Calculated properties

Ru(EtCp)2 adsorbed on θ-TaN(0001), with a full layer of NH in the places of the next N, molecular adsorbate, areal density 1.12 nm⁻² by r²SCAN+rVV10 (remark: an idealized termination) -> closest-contact distance between adsorbate H and surface Ta atoms not bonded to each other 3.21 Å, largest change in d(Ru–C) from the free to the adsorbed molecule 0.012 Å, largest Δd(C-C) on adsorption 0.010 Å